1. MgInGaF6 (P312): r²SCAN isochoric specific heat at 298 K 0.586 J/(g K)
2. caesium uranyl nitrate (R-3c): r²SCAN isochoric specific heat at 298 K 0.442 J/(g K)
3. La6O8Se (R-3): r²SCAN isochoric specific heat at 298 K 0.316 J/(g K)
4. MgAl2TeO6 (C2/c): r²SCAN isochoric specific heat at 298 K 0.581 J/(g K)
5. Ca2Cu2HfS5 (C2/m): r²SCAN isochoric specific heat at 298 K 0.421 J/(g K)
6. ZrOSe (P213): r²SCAN isochoric specific heat at 298 K 0.347 J/(g K)
7. Ba(OCN)I (Pnma): r²SCAN isochoric specific heat at 298 K 0.318 J/(g K)
8. bismuth oxyselenide (C2/c): r2SCAN+rVV10 isochoric specific heat at 298 K 0.213 J/(g K)
9. Ba5Se4S (Immm): r2SCAN+rVV10 isochoric specific heat at 298 K 0.235 J/(g K)
10. Zr2Pd2InBi (I-42d): r²SCAN isochoric specific heat at 298 K 0.200 J/(g K)
11. Ca2Co(BO3)2 (C2/m): r2SCAN+U isochoric specific heat at 298 K 0.724 J/(g K)
12. MgCd4S5 (R3m): r2SCAN+rVV10 isochoric specific heat at 298 K 0.360 J/(g K)
13. MgCrBO4 (Pnma): r2SCAN+U isochoric specific heat at 298 K 0.713 J/(g K)
14. SrCaIn4O8 (R3m): r²SCAN isochoric specific heat at 298 K 0.399 J/(g K)
15. NaCdAlF6 (Pnma): r²SCAN isochoric specific heat at 298 K 0.670 J/(g K)
16. La3YS6 (R-3): r2SCAN+rVV10 isochoric specific heat at 298 K 0.333 J/(g K)
17. PtGeSeS2 (C2/m): r2SCAN+rVV10 isochoric specific heat at 298 K 0.273 J/(g K)
18. Cu2Al2TeS3 (C2): r²SCAN isochoric specific heat at 298 K 0.438 J/(g K)
19. BiSbS3 (Pnma): r2SCAN+rVV10 isochoric specific heat at 298 K 0.274 J/(g K)
20. Sr5As2OSe (Cmc21): r2SCAN+rVV10 isochoric specific heat at 298 K 0.313 J/(g K)
21. YAgSe2 (P-421m): r²SCAN isochoric specific heat at 298 K 0.272 J/(g K)
22. MgBeSn2As4 (I-4): r2SCAN+rVV10 isochoric specific heat at 298 K 0.316 J/(g K)
23. InAlP2 (I-42d): r²SCAN isochoric specific heat at 298 K 0.422 J/(g K)
24. CrMoO3 (R-3): r2SCAN+U isochoric specific heat at 298 K 0.467 J/(g K)